First-principles data

| crystal | space group | functional | result |
|---|---|---|---|
| Cr4Mn5O12 | P-1, No. 2 | r2SCAN+U | other spins edge below the valence band top 0.59 eV; other spins edge above the conduction band bottom 1.39 eV |
| At3V | P63/mcm, No. 193 | r2SCAN+rVV10 | site moments (V) 2.13 μB; site moments (At) -0.08 μB |